Calculated properties

LDA predicts that Sc2AlN3 (space group #12) ([010], [100] shear strain component = +1.5%) has a theoretical smallest valence-to-conduction band gap at the same k-point of 1.225 eV.
GW (G0W0@r2SCAN) predicts that CuAl2AsSe2 (space group #119) has a theoretical smallest valence-to-conduction band gap at the same k-point of 1.537 eV.
GW (G0W0@HSE06) gives Sr5Se4Te (space group Immm) (on the lattice of Ba5Se4Te) a theoretical smallest valence-to-conduction band gap at the same k-point of 3.517 eV.
r2SCANh predicts that Sr2CdP2 (space group #156) has a theoretical smallest valence-to-conduction band gap at the same k-point of 1.055 eV.
RS-DDH predicts that SrCaNBr (space group #160) has a theoretical smallest valence-to-conduction band gap at the same k-point of 3.598 eV.
r2SCAN gives TiSi2C3 (space group #25) (lattice fixed to that of ZrSi2C3) a theoretical smallest valence-to-conduction band gap at the same k-point of 1.651 eV.
r2SCAN predicts that BaCa2I6 (space group R-3m) (on the lattice of BaPb2I6) has a theoretical smallest valence-to-conduction band gap at the same k-point of 4.106 eV.
optPBE-vdW predicts that ordered NaHgTe0.5Se0.5 (space group #12) has a theoretical smallest valence-to-conduction band gap at the same k-point of 0.967 eV.
HISS gives stannite Cu2ZnGeTe4 (uniaxial strain ∥ [110]: -3%) a theoretical smallest valence-to-conduction band gap at the same k-point of 0.841 eV, a strain energy of 5.945 meV/atom and an applied uniaxial stress (σ > 0 for tension) of -2.410 GPa.
HSE06 predicts that BeCd3S4 (space group #215) (+1% (001) biaxial strain) has a theoretical smallest valence-to-conduction band gap at the same k-point of 2.728 eV.
HSE06 predicts that Y2CN2O2 (space group #194) has a theoretical smallest valence-to-conduction band gap at the same k-point of 5.126 eV.
vdW-DF-cx gives ordered In0.2Ga0.8As (space group #119) (remark: doubtful: the gap is so narrow that the bands may be crossed or inverted) a theoretical smallest valence-to-conduction band gap at the same k-point of 0.075 eV. In experiments on In0.2Ga0.8As (alloy, F-43m), the band gap is 1.13 eV (film, 300 K, direct; epitaxial single crystal on (100) GaAs, n = 1e17-1e18 cm-3, electroreflectance).
PBEsol predicts that Rb2NaInCl6 (space group Fm-3m) has a theoretical smallest valence-to-conduction band gap at the same k-point of 3.142 eV.
HISS predicts that ordered In0.8Al0.2P0.4Sb0.6 (space group #160) has a theoretical smallest valence-to-conduction band gap at the same k-point of 0.393 eV and an orientationally averaged effective hole mass (harmonic average) of 0.149 m_e.
HSE06 gives NaAgLiSb (space group #186) (+1% (0001) biaxial strain, out-of-plane dimension fixed) a theoretical smallest valence-to-conduction band gap at the same k-point of 0.369 eV, a strain energy of 0.944 meV/atom and an avg. in-plane stress (+ = tension) of 0.862 GPa.
PBEsol predicts that ordered In0.6Ga0.4P0.6As0.4 (space group #44) (+1% (001) biaxial strain) has a theoretical smallest valence-to-conduction band gap at the same k-point of 0.307 eV.
r2SCAN gives Ge-III (+1.5% (001) biaxial strain) a theoretical smallest valence-to-conduction band gap at the same k-point of 0.581 eV.
HSE06 predicts that ordered Na3GaAs1.5P0.5 (space group #8) has a theoretical smallest valence-to-conduction band gap at the same k-point of 1.535 eV.
LDA+SOC predicts that BeZnSe2 (space group #115) (uniaxial strain ∥ [001]: -2%) has a theoretical smallest valence-to-conduction band gap at the same k-point of 2.109 eV.
DSH predicts that Ga2AlSb3 (space group #156) has a theoretical smallest valence-to-conduction band gap at the same k-point of 0.913 eV.
HSE06 gives Ba2CaO3 (space group #15) ([001], [010] shear strain component = +2.4%) a theoretical smallest valence-to-conduction band gap at the same k-point of 4.536 eV.
HSE06 predicts that Ba2Cu3AgO4 (space group C2/m) (-1% uniaxial strain along [010]) has a theoretical smallest valence-to-conduction band gap at the same k-point of 2.924 eV.
r2SCAN predicts that Ti2Pt2PbSi (space group #115) has a theoretical smallest valence-to-conduction band gap at the same k-point of 0.962 eV.
evGW@r2SCAN gives Al5N2P3 (space group #160) (lattice fixed to that of Ga5N2P3) a theoretical smallest valence-to-conduction band gap at the same k-point of 1.341 eV.
PBEsol gives BaSrAuP (space group #216) a theoretical smallest valence-to-conduction band gap at the same k-point of 0.802 eV.
MS2 gives LuRbO2 (space group R-3m) a theoretical smallest valence-to-conduction band gap at the same k-point of 1.040 eV.
HSE06 predicts that Fr2Li3I2Br3 (space group C2/m) has a theoretical smallest valence-to-conduction band gap at the same k-point of 4.992 eV.
r2SCANh+SOC gives MgLaCuP2 (space group #156) (-2.4% (11-20) biaxial strain, out-of-plane dimension fixed) a theoretical smallest valence-to-conduction band gap at the same k-point of 1.861 eV, a strain energy of 15.38 meV/atom and an avg. in-plane stress (+ = tension) of -5.264 GPa.
PBEsol predicts that CsK2As (space group #225) (lattice fixed to that of CsK2Sb) has a theoretical smallest valence-to-conduction band gap at the same k-point of 0.446 eV.
LDA gives ordered In0.5Ga2.5BP4 (space group #160) (lattice fixed to that of InGa5B2As8) (remark: doubtful: the gap is so narrow that the bands may be crossed or inverted) a theoretical smallest valence-to-conduction band gap at the same k-point of 0.030 eV.
DD-RSH-CAM predicts that K2CsOBr (space group #123) has a theoretical smallest valence-to-conduction band gap at the same k-point of 3.049 eV.
MS2 gives ordered Mg0.8Zn0.2O (space group #71) (external pressure of 2 GPa) a theoretical smallest valence-to-conduction band gap at the same k-point of 3.945 eV.